Within DFT (r2SCAN), tin-germanium-selenium glass (6 at.% Sn, 28 at.% Ge and 66 at.% Se) (remark: a learned potential made the glass) is found to have a static dielectric constant of 9.819.

Within DFT (r2SCAN), germanium-tellurium-selenium-sulfur glass (42 at.% Ge, 22 at.% Te, 12 at.% Se and 24 at.% S) (remark: a learned potential made the glass) is found to have a static dielectric constant of 16.411.

Within DFT (r2SCAN), Ga/Sn/Al-doped ZnO glass (9 cation % Ga, 8 cation % Sn and 7 cation % Al) (remark: a learned potential made the glass) is found to have a static dielectric constant of 12.586.

Within DFT (r2SCAN), Hf-Si-Nb-O glass (cation ratio Hf:Si:Nb = 58:25:17) (remark: a learned potential made the glass) is found to have a static dielectric constant of 14.090.

Sn-In-Al-O glass (cation ratio Sn:In:Al = 41:33:26) was studied in DFT (r2SCAN) (remark: a learned potential made the glass), where its static dielectric constant equals 14.011.

amorphous Ta52Lu29Al19 oxide was studied in DFT (r2SCAN) (remark: a learned potential made the glass), where its static dielectric constant equals 16.238.

Within DFT (r2SCAN), amorphous Si56Al36Mg8 oxide (remark: a learned potential made the glass) is found to have a static dielectric constant of 5.608.

Zn/Si-doped In₂O₃ glass (12 cation % Zn and 6 cation % Si) was studied in DFT (r2SCAN) (remark: a learned potential made the glass), where its static dielectric constant equals 14.808.

amorphous Si60Ca30Al10 oxide was studied in DFT (r2SCAN) (remark: a learned potential made the glass), where its static dielectric constant equals 7.048.

amorphous Ge18Nb11La7Te64 oxide was studied in DFT (r2SCAN) (remark: a learned potential made the glass), where its static dielectric constant equals 19.722.

Within DFT (r2SCAN), amorphous Si55Ca37Ti8 oxide (remark: a learned potential made the glass) is found to have a static dielectric constant of 8.455.

amorphous Ti62Hf30Ta8 oxide was studied in DFT (r2SCAN) (remark: a learned potential made the glass), where its static dielectric constant equals 25.005.

Within DFT (r2SCAN), amorphous Hf43Al32Ti25 oxide (remark: a learned potential made the glass) is found to have a static dielectric constant of 18.098.

SiS₄ glass was studied in DFT (r2SCAN) (remark: a learned potential made the glass), where its static dielectric constant equals 4.679.

amorphous Zn56Ga29Zr15 oxide was studied in DFT (r2SCAN) (remark: a learned potential made the glass), where its static dielectric constant equals 13.944.

Within DFT (r2SCAN), Ta-Zn-W-O glass (cation ratio Ta:Zn:W = 73:18:9) (remark: a learned potential made the glass) is found to have a static dielectric constant of 16.632.

indium-arsenic-antimony-selenium glass (9 at.% In, 29 at.% As, 10 at.% Sb and 52 at.% Se) was studied in DFT (r2SCAN) (remark: a learned potential made the glass), where its static dielectric constant equals 17.688.

Within DFT (r2SCAN), Nb-Hf-Ta-Ti-O glass (cation ratio Nb:Hf:Ta:Ti = 48:30:14:8) (remark: a learned potential made the glass) is found to have a static dielectric constant of 18.551.

Within DFT (r2SCAN), germanium-arsenic-tellurium glass (26 at.% Ge, 30 at.% As and 44 at.% Te) (remark: a learned potential made the glass) is found to have a static dielectric constant of 22.659.

amorphous Si40N30C19H11 at 2.540 g/cm³ was studied in DFT (r2SCAN) (remark: a learned potential made the glass), where its static dielectric constant equals 8.792.

Al₃₇.₃La₃.₅Y₂.₆O₃₉.₆N₁₇ glass was studied in DFT (r2SCAN) (remark: a learned potential made the glass), where its static dielectric constant equals 10.637.

Within DFT (r2SCAN), Si-La-Al-O glass (cation ratio Si:La:Al = 45:28:27) (remark: a learned potential made the glass) is found to have a static dielectric constant of 10.853.

Within DFT (r2SCAN), indium-germanium-tellurium-selenium glass (18 at.% In, 27 at.% Ge, 26 at.% Te and 29 at.% Se) (remark: a learned potential made the glass) is found to have a static dielectric constant of 20.862.

Y₂₆.₇Sr₁₇.₈O₅₁.₁N₄.₄ glass was studied in DFT (r2SCAN) (remark: a learned potential made the glass), where its static dielectric constant equals 17.096.

Within DFT (r2SCAN), amorphous Si74Ge10Al8Zn8 oxide (remark: a learned potential made the glass) is found to have a static dielectric constant of 4.501.

Within DFT (r2SCAN), Hf-La-Al-O glass (cation ratio Hf:La:Al = 44:37:19) (remark: a learned potential made the glass) is found to have a static dielectric constant of 19.354.

amorphous Sn8Se81S11 was studied in DFT (r2SCAN) (remark: a learned potential made the glass), where its static dielectric constant equals 8.318.

Within DFT (r2SCAN), In-Al-Sn-Ga-O glass (cation ratio In:Al:Sn:Ga = 73:13:8:6) (remark: a learned potential made the glass) is found to have a static dielectric constant of 14.896.

Al₃₀Hf₉O₅₇.₄N₃.₇ glass was studied in DFT (r2SCAN) (remark: a learned potential made the glass), where its static dielectric constant equals 11.118.

Within DFT (r2SCAN), amorphous Ge18S82 (remark: a learned potential made the glass) is found to have a static dielectric constant of 5.458.

amorphous Zr52Hf27Sr21 oxynitride with 16% N was studied in DFT (r2SCAN) (remark: a learned potential made the glass), where its static dielectric constant equals 19.868.

Nb-Ba-Te-O glass (cation ratio Nb:Ba:Te = 32:9:59) was studied in DFT (r2SCAN) (remark: a learned potential made the glass), where its static dielectric constant equals 22.697.